Simulation summary

Within DFT (r2SCAN), the platinum interstitial (Pt_i) in 4H-silicon carbide (P63mc, #186) (4H polytype, charge state +2) (remark: such values missed their lab check; the frozen core may make Si's shifts 10 to 20% too large) is found to have a mean initial-state Si 2p binding energy shift of 2 atoms at 2.2 Å from the defect centre, relative to the pristine crystal of 1.36 eV, a Si 2p binding energy shift from the defect-free crystal in the initial-state approximation, for one atom 2.5 Å from the defect centre (lower value of 2 site types at this distance) of 0.70 eV, an initial-state Si 2p core-level binding energy shift relative to the pristine crystal for an atom 2.5 Å from the defect center (higher value of 2 inequivalent site types at that distance) of 1.37 eV, a mean initial-state Si 2p binding energy shift of 2 atoms at 2.8 Å from the defect centre, relative to the pristine crystal of 0.89 eV and an initial-state Si 2p BE shift vs. pristine bulk (one atom, 3.2 Å from defect center) of 0.96 eV.
Within r²SCAN+rVV10//rev-vdW-DF2, N2H4 adsorbed on Ru(10-15) precovered with 1.8 acac per nm² (1.69 nm² cell, acac: acetylacetonate) (remark: the same calculation in rev-vdW-DF2 missed its lab check on clean surfaces; the clean surface's cell may differ in width) is found to have a ΔΔE_ads vs. clean surface (positive = weaker binding) of -0.56 eV.
Within rev-vdW-DF2, NH2 adsorbed on the clean Ni(100) surface (non-dissociative adsorption, θ = 1.04 nm⁻²) (remark: the same calculation in r2SCAN+rVV10 missed its lab check) is found to have an energy of adsorption, negative when adsorption is favorable of -3.37 eV.
NiSi thermal ALD with an AB sequence of Ni(Me-amd)2 and SiH2Cl2 on Ni/Si-terminated NiSi(010) (axes b < a < c) (doses: 10 Pa for 2 s then 100 Pa for 10 s, with 5 s purges, Me-amd: N,N'-dimethylacetamidinate) was studied in a mean-field microkinetic model on optB88-vdW//rev-vdW-DF2 (worse than guessing on published processes) (remark: this model missed its lab check; growth from the precursor alone may be false; the precursor already loosens a ligand as it lands; the model has no sink for the precursor's carbon, so any that stays limits growth; some by-products' volatility is assumed; saturation is unsure, as dense layers rebuild the surface; unlimited, CVD-like growth from an endless supply of gas, off the film's composition, with solid Si3N4 favoured), where its net GPC (Ni, 400 °C) equals 820 atoms/nm² and its net GPC (Si, 400 °C) equals 92 atoms/nm².
Within TASK on r²SCAN+rVV10 geometries, 2H-MoSe2:Re (P63/mmc, [Re] = 6.7×10²⁰ cm⁻³, 4.17% of Mo sites) (ordered uncharged dopants in a bulk layered crystal, r2SCAN+rVV10-optimized lattice of the undoped material, spin-orbit effects ignored) (remark: not checked against measurements) is found to have an average energy of the resonant Re d level in the conduction band (VBM = 0) of 1.40 eV, an energy above the valence band edge of the bottom of the conduction-band Re d level of 1.30 eV, a maximum energy of the Re d band within the conduction band (VBM = 0) of 1.54 eV, a proportion of states occupied in the conduction-band Re d level of 3.0 % and a degree of localisation on Re of the Re d level in the conduction band of 28 %.
H interstitial at a threading edge dislocation in gallium nitride (P63mc, #186) (Burgers vector 1/3⟨11-20⟩, line along [0001], glide plane (1-100), core structure: 8 ring, one defect per 10.4 Å of line) was studied in DFT (r2SCAN), where its d_min(H–X) in bulk, X = any neighboring atom, charge state +1 equals 1.01 angstrom and its Löwdin charge of H in the bulk, charge state +1 equals 0.24 e.
C on O's site next to La on Al's site in alpha-Al2O3 (R-3c) (charge +1, spin 1/2, about C1 symmetry, nucleus: Al with 6 O at 1.83 to 2.03 Å, 2.53 Å from the atom with the most spin) was studied in hybrid DFT (HSE06) (remark: this charge is never the stable one; the isotropic part lacks core polarization), where its aluminum-27 A-tensor principal value closest to zero equals 15.4 MHz, its intermediate-magnitude principal component of A(²⁷Al) equals 16.1 MHz and its largest-magnitude principal value of the ²⁷Al hyperfine tensor equals 20.0 MHz.
The band of the antisymmetric deformation of CH3 bonded to Si (6 modes per cell) at the reacting site before the step O-SiMe3* + BCl3 → O-BCl2* + SiMe3Cl (earlier: SiMe3(NMe2) binds at O-H and loses NMe2 as HNMe2) on α-cristobalite SiO2(101) with 4.9 single silanols per nm² (1.6 nm² cell) was studied in DFT (PBEsol) (remark: not checked against measurements; rough, from few k-points), where its total in-plane IR intensity per cell (both components added) equals 6.3 km/mol.